First-principles data

| Compound | Symmetry | Case | Theory | Remark | Result |
|---|---|---|---|---|---|
| TaNbS4 | P-6m2 | neutral C interstitial, 24-atom cell, from the pure elements | rev-vdW-DF2 | doubtful: it includes the strain energy of another functional's geometry | formation energy 3.08 eV |
| SrCuNiAs2 | F222 | - | PBE | - | theoretical density 6.387 g/cm3; average nearest-neighbour interatomic distance 2.605 angstrom; average distance d_avg from Ni to the 4 nearest atoms 2.435 angstrom; average distance d_avg from Cu to the 4 nearest atoms 2.435 angstrom |
| La2YScO6 | Cm | - | PBEsol | - | calculated band gap 3.50 eV |
| VSnS4 | C2/m | - | LDA | - | net magnetic moment μ 0.11 μB/atom |
| MoTeSe | C2/m | isolated sheet, 1 layer | LDA | - | directionally averaged hole effective mass (harmonic mean) 0.674 m_0 |
| RuNiGe2 | P21 | (001) slab, 14.2 Å film | PBEsol | - | D(E) averaged from about 0.2 eV below to about 0.2 eV above EF 0.534 states/eV per atom |
| InGaS2Te | Imm2 | - | PBEsol | - | E_form -0.51 eV per atom |
| Nb3As3I2Br | Cm | - | PBE | - | average distance d_avg from I to the 2 nearest atoms 2.829 angstrom; average distance d_avg from Br to the 2 nearest atoms 2.658 angstrom |
| Pd | - | (001) film, about 14 Å thick, with Rh for the outermost Pd | PBE | - | D(E) averaged from about 0.2 eV below to about 0.2 eV above EF 2.205 states/eV per atom |
| ZrSnTe4 | P-3m1 | In replacing Sn, 1 in 4 | rVV10 | - | energy of substitution -0.06 eV |
| α′-Ag3In | Pm-3m | (111) slab, 4.8 Å film | LDA | doubtful | D(E) averaged from about 0.2 eV below to about 0.2 eV above EF 0.189 states/eV per atom |
| TiMn2Sn | Ama2 | - | PBEsol | - | D(E) averaged from about 0.2 eV below to about 0.2 eV above EF 0.870 states/eV per atom; spin polarization around the Fermi energy -2.17 %; maximum atom-resolved spin moment 1.691 μB |